| formula | symmetry | system | method | result |
|---|---|---|---|---|
| ScMnH₅ | C2/c | - | PBEsol+DMFT | largest persistent d-electron local moment in the paramagnet 0.606 μB; largest unscreened (instantaneous) d-shell local moment 1.832 μB; quasiparticle mass enhancement 1.595 |
| Mn₃Fe₃Co₂Ni₂ | P4mm | - | PBEsol+DMFT | largest persistent d-electron local moment in the paramagnet 1.681 μB; largest unscreened (instantaneous) d-shell local moment 2.517 μB; quasiparticle mass enhancement 2.648 |
| Co2Pt3Ni2 | R3m | - | PBEsol+DMFT | largest persistent d-electron local moment in the paramagnet 1.473 μB; largest unscreened (instantaneous) d-shell local moment 1.851 μB; quasiparticle mass enhancement 3.112 |
| MnAl12 | Im-3 | - | PBEsol+DMFT | largest persistent d-electron local moment in the paramagnet 0.216 μB; largest unscreened (instantaneous) d-shell local moment 1.948 μB; quasiparticle mass enhancement 1.087 |
| CoAg | P4/nmm | - | PBEsol+DMFT | largest persistent d-electron local moment in the paramagnet 1.101 μB; largest unscreened (instantaneous) d-shell local moment 1.692 μB; quasiparticle mass enhancement 3.557 |
| Na2CdMnCl6 | R3 | - | PBEsol+DMFT | largest persistent d-electron local moment in the paramagnet 4.853 μB; largest unscreened (instantaneous) d-shell local moment 4.868 μB |
| Mg₂NiAl | P6₃/mmc | -0.75% strain applied along the [11̄00] axis | PBEsol+DMFT | largest persistent d-electron local moment in the paramagnet 0.018 μB; largest unscreened (instantaneous) d-shell local moment 0.900 μB; quasiparticle mass enhancement 1.067 |
| AlB2-type CrB2 | P6/mmm | -1% biaxial strain in the (0001) plane | PBEsol+DMFT | largest persistent d-electron local moment in the paramagnet 0.849 μB; largest unscreened (instantaneous) d-shell local moment 2.045 μB; quasiparticle mass enhancement 2.159 |
| Sr₃Cu₂Fe₂O₅S₂ | I4/mmm | +2% equibiaxial strain in (001) | PBEsol+DMFT | largest persistent d-electron local moment in the paramagnet 4.657 μB; largest unscreened (instantaneous) d-shell local moment 4.689 μB |
| NiGaF₅ | Immm | - | PBEsol+DMFT | largest persistent d-electron local moment in the paramagnet 1.945 μB; largest unscreened (instantaneous) d-shell local moment 1.959 μB |
| MnFeAu₄Ga₂ | P4/mmm | - | PBEsol+DMFT | largest persistent d-electron local moment in the paramagnet 3.726 μB; largest unscreened (instantaneous) d-shell local moment 3.832 μB |
| WFeNi₆ | P4/mmm | - | PBEsol+DMFT | largest persistent d-electron local moment in the paramagnet 2.648 μB; largest unscreened (instantaneous) d-shell local moment 2.803 μB |
| V₂MoSe₂Te₄ | P3m1 | - | PBEsol+DMFT | largest persistent d-electron local moment in the paramagnet 0.773 μB; largest unscreened (instantaneous) d-shell local moment 2.011 μB; quasiparticle mass enhancement 1.753 |
| MoPt₂ | Immm | - | PBEsol+DMFT | largest persistent d-electron local moment in the paramagnet 0.123 μB; largest unscreened (instantaneous) d-shell local moment 1.786 μB; quasiparticle mass enhancement 1.079 |
| CsTiI₃ | P6₃/mmc | -1% equibiaxial strain in (101̄0) | PBEsol+DMFT | largest persistent d-electron local moment in the paramagnet 1.732 μB; largest unscreened (instantaneous) d-shell local moment 2.030 μB |
| Mo₃TaC₂N₂ | R3̄m | lattice parameters set to Zr₃TaC₂N₂ values | PBEsol+DMFT | largest persistent d-electron local moment in the paramagnet 0.561 μB; largest unscreened (instantaneous) d-shell local moment 1.869 μB; quasiparticle mass enhancement 1.319 |